Calculated properties

Rb2ZnO2 (space group I4/mmm) by DD-r²SCANH → calculated minimum direct band gap 5.020 eV
SrTa2O6 (space group P-31m) by GGA-PBEsol → calculated minimum direct band gap 4.340 eV; vs experimental value: SrTa2O6 (orthorhombic, Pnma): band gap 4.4 eV
ordered Sc0.75Al0.25N (space group Pm-3m), at 2 gigapascals by HSE → unit-cell parameter a 4.398 Å, ρ_calc 4.254 g/cc, average nearest-neighbor distance 2.199 Å, minimum first-shell distance around N 2.199 Å, d_max from N to its first coordination shell 2.199 Å, change in cell volume -0.876 %
Be2Cd3SSe4 (space group Imm2) by HSE → calculated minimum direct band gap 2.337 eV
FrLuSe2 (space group R-3m), biaxial ε∥ = -0.8%, (10-10) plane by r²SCAN → ε(0) 12.0
Ta2NbOs3Rh6 (space group C2/m) by vdW-DF (remark: doubtful: it includes the strain energy of another functional's geometry) → ΔEf -0.37 eV/atom
ZrIn2Si (space group I4/mmm) by TPSS → ΔEf -0.23 eV/atom
LiK2BiCl6 (space group R3) by HISS (remark: without LO-TO splitting) → ω_max(Γ) 273 cm-1
HfPtPdCu (space group I-4m2), biaxial ε∥ = +0.8%, (001) plane by HSE → calculated band-gap energy 0.00 eV
Pt3S4O2 (space group R3) by r²SCAN+rVV10 → mh* (harmonic average over directions) 0.979 mₑ, excess enthalpy over a mechanical mixture of P-3m1 PtO2 and P-3m1 PtS2 62.55 meV per atom
Nb3P2 (space group P4/mbm) by SOGGA → ΔEf -0.91 eV/atom
Cd3HgSeS2Te (space group Cm) by Stillinger-Weber (force field) → V/N 27.7 Å3/atom
ordered Sn0.5Ge0.25Si0.25 (space group R3m) by r²SCAN+rVV10 → N(E) within ~0.2 eV of EF 0.080 states/eV per atom
ordered ZrW0.5Mo1.5 (space group R-3m) by HSE → compression modulus 213 GPa
C54 TiSi2 (space group Fddd), +2.4% uniaxial strain along [100] by LDA → N(E) within ~0.2 eV of EF 0.370 states/eV per atom
Ca4PAsBr2 (space group P2/m) by PET-OMAD-S (machine-learned potential) (remark: without LO-TO splitting) → ω_max(Γ) 269 cm-1
HfSe3 (space group P21/m), biaxial ε∥ = -0.5%, (001) plane by rVV10 → lowest ω_opt(Γ) (< 0 if imaginary) 42.25 cm-1
Rb2GaH5 (space group I4mm) by r²SCAN → mh* (harmonic average over directions) 1.057 mₑ
BGaAl3As5 (space group Imm2) by GGA-PBEsol (remark: doubtful) → ε(0) 13.1
ZrTi2W (space group P4/mmm) by GGA-PBEsol → N(E) within ~0.2 eV of EF 1.545 states/eV per atom, average Fermi velocity 3.111 10⁵ m/s, intraband plasma frequency ωp (isotropic average) 5.351 eV, free-carrier plasma energy in the ab plane 5.763 eV, bare c-axis plasma frequency ωp,c 4.415 eV, bulk resistivity × MFP, directional mean 6.064 10⁻¹⁶ Ω m²
Ta2NbC2N (space group Cm) by SevenNet-l3i5 (machine-learned potential) → V/N 11.5 Å3/atom
ordered SrBr1.75Cl0.25 (space group Pm) by GGA-PBEsol → V/N 33.4 Å3/atom
ordered Mg0.25Zn0.75Se0.75Te0.25 (space group P3m1) by PET-MAD-S 1.6 (machine-learned potential) → ΔEf -0.92 eV/atom
Mg6GeO8 (space group Fm-3m), at 6 gigapascals by GW (G0W0 from HSE06) → calculated minimum direct band gap 7.832 eV